- SrZn2Sb2O8 [P-3]: MACE-MPA-0 (machine-learned potential) G_Hill 17.58 GPa, aggregate Young's modulus Y (VRH) 48.47 GPa, C11 105.5 GPa, C12 59.84 GPa, C13 44.80 GPa, C33 93.20 GPa